* HfZr2GeO8 (I-42m): r2SCAN meta-GGA relative permittivity εr (electronic contribution, averaged over directions) 4.693, isotropically averaged refractive index n(λ → ∞) 2.166, optical birefringence (extraordinary minus ordinary) -0.092